Computed values

At the GGA-PBE level, gadolinium scandate in P-3m1 (2 + 2 superlattice) shows a magnetic moment per atom of 1.40 Bohr magnetons per atom.
At the GGA-PBEsol level, IrAgCo6 in P-6m2 (1 + 1 superlattice) shows a magnetic moment per atom of 1.39 Bohr magnetons per atom.